a SmPdAl(1 0 1) slab (No. 62) (terminated by Sm over Pd) was studied in r2SCAN, where its surface energy equals 1.1 J/m².

Within r2SCAN, a MAX-phase Zr2InN(10-11) slab (terminated by a half-occupied layer of N over In) is found to have a surface energy of 1.6 J/m².

a C20H12Cd3N14S6(1 1 0) slab (No. 2) (terminated by S (out of CS) over C (out of CS) and CdCN) was studied in r2SCAN+rVV10, where its surface energy equals 0.2 J/m².

The (210) surface of Mn3SiO4F2 (Pnma) (ending in Mn over F (out of OF), O (out of OF) and MnSiO2) was studied in r2SCAN+U, where its surface energy equals 1.0 J/m².

Within r2SCAN, a Ba5Ag2(1 1 0) slab (No. 15) (terminated by Ba over Ag) is found to have a surface energy of 0.4 J/m².

Within r2SCAN, a ZrMn4Al(1 1 0) slab (No. 216) (terminated by a half-occupied layer of Mn over ZrMn2Al) is found to have a surface energy of 1.7 J/m².

Within r2SCAN, a scheelite-type LaAsO4(0 0 1) slab (terminated by 2 O over LaAs) is found to have a surface energy of 0.8 J/m².

Within r2SCAN+rVV10, the (001) surface of vulcanite CuTe (Pmmn) (ending in Te over Cu) is found to have a surface energy of 0.2 J/m².

Within r2SCAN, the (11-20) surface of Bi6SeO12 (R-3) (ending in Bi over O and BiO) is found to have a surface energy of 0.3 J/m².

a GdRhSi(1 0 0) slab (No. 62) (terminated by a half-occupied layer of Gd over a half-occupied layer of Gd and Rh) was studied in r2SCAN, where its surface energy equals 1.6 J/m².

The (110) surface of LaOs4B4 (P42/n) (ending in half a plane of La over B) was studied in r2SCAN, where its surface energy equals 2.2 J/m².

Within r2SCAN, a Ba2TaO4(1 0 1) slab (No. 139) (terminated by a half-occupied layer of O over Ba) is found to have a surface energy of 0.8 J/m².

a Zr2WSi2(1 0 0) slab (No. 127) (terminated by a half-occupied layer of W over Si) was studied in r2SCAN, where its surface energy equals 2.5 J/m².

Within r2SCAN, a BaTaS3(10-10) slab (No. 194) (terminated by BaS over 2 S) is found to have a surface energy of 0.3 J/m².

Within r2SCAN, a SrHg2(0 1 1) slab (No. 74) (terminated by Hg over Sr) is found to have a surface energy of 0.5 J/m².

The (100) surface of orthorhombic Sr2Ge (Pnma) (ending in Sr over Sr) was studied in r2SCAN, where its surface energy equals 0.7 J/m².